Computed values

Task: estimate the r2SCAN result for In2GaAlSb4 (Cm) (+4.5% biaxial strain in the (001) plane).
Answer: ΔE vs. the undeformed cell 32.34 meV per atom and mean in-plane stress (negative in compression) 3.421 GPa

Task: estimate the LDA result for PbSiO4 (#119) (in the unit cell of GeSiO4).
Answer: calculated E_gap 1.38 eV

Task: estimate the B3LYP result for ordered Sc0.25Ga0.25Al0.5N (#111) (biaxially strained by +1.6% in the (001) plane, cell otherwise fixed).
Answer: calculated E_gap 4.60 eV

Task: estimate the HSE06 result for ordered In0.25Ga0.25Al0.5N (#111) (under an applied pressure of 2.5 GPa).
Answer: calculated E_gap 3.06 eV